Computed values

We ran r2SCAN molecular dynamics on the recoil ejection of OH from the surface of GaN(101̄0) with a single OH on each outermost Ga and a single H on each outermost N (T = 0 K, supercell area 0.99 nm², one trajectory following a 5.243 eV outward normal recoil of the whole OH species, with its O atom 0.48 Å deeper than the topmost atom and 1 O–Ga bond to the surface) and found that its magnetic moment enclosed by the atom-centred spheres of the OH at a simulation time of 7.28 fs is 0.00 Bohr magnetons, its magnetic moment enclosed by the atom-centred spheres of the OH at a simulation time of 15.85 fs is 0.00 Bohr magnetons, its magnetic moment enclosed by the atom-centred spheres of the OH at a simulation time of 26.35 fs is 0.37 Bohr magnetons, its magnetic moment enclosed by the atom-centred spheres of the OH at a simulation time of 39.85 fs is 0.55 Bohr magnetons, its magnetic moment enclosed by the atom-centred spheres of the OH at a simulation time of 57.85 fs is 0.65 Bohr magnetons and its magnetic moment enclosed by the atom-centred spheres of the OH at a simulation time of 78.85 fs is 0.68 Bohr magnetons.